orthorhombic ZnV3O8 (space group No. 45) was studied in r2SCAN+U and HSE06 (remark: signs depend on the cell's orientation), where its piezoelectric strain tensor component d15 equals 1.9 pC/N, its piezoelectric strain tensor component d24 equals -1.9 pC/N, its piezoelectric strain tensor component d31 equals 0.3 pC/N, its piezoelectric strain tensor component d32 equals -2.6 pC/N and its piezoelectric strain tensor component d33 equals 1.7 pC/N.
triclinic MgGa2Te2Se2 (space group No. 1) was studied in r2SCAN+rVV10 and r2SCAN (remark: signs depend on the cell's orientation), where its piezoelectric strain tensor component d31 equals -0.7 pC/N, its piezoelectric strain tensor component d32 equals 0.8 pC/N, its piezoelectric strain tensor component d33 equals 0.1 pC/N, its piezoelectric strain tensor component d34 equals 2.1 pC/N, its piezoelectric strain tensor component d35 equals 0.6 pC/N and its piezoelectric strain tensor component d36 equals -6.2 pC/N.